Simulation summary

YFeNi (Imma) | r2SCAN | bulk modulus B0 103 GPa